Calculated properties

Compound & Space group & Functional & Cell volume per atom [Å³ per atom] \\
\hline
Yb2Cd(BO3)2 & C2/m & r2SCAN & 11 \\
La$_{6}$Ir$_{3}$Ag & P2$_{1}$/m, #11 & r2SCAN & 30 \\